Computed values

Calculations on thermal ALD of ScSi on Sc/Si-terminated ScSi(010) (axes c < a < b) from ScCp3, then Si2H6 (doses: 10 Pa for 2 s then 100 Pa for 10 s, with 5 s purges) with a mean-field microkinetic model on rev-vdW-DF2 (worse than guessing on published processes) (remark: this model missed its lab check; the model has no silicide that is richer in Si; the precursor already loosens a ligand as it lands; the model has no sink for the precursor's carbon, so any that stays limits growth; no growth of ScSi, with solid C favoured; that may be false, as this functional puts deposition too far uphill) yield a net Sc deposition per ALD cycle at 400 °C of 0.00 atoms/nm².